Simulation summary

Formula	Space group	Method	Volume per atom [Å³ per atom]
ZrSn3O8	Immm	MACE-MPA-0 (machine-learned potential)	13
rhombohedral Rb4SSe	R-3m	DFT (PBEsol)	40
Pt2Te2Se3S5	P1	rVV10	24
NaAg3Te4O14	C2/m	SevenNet-0 (machine-learned potential)	13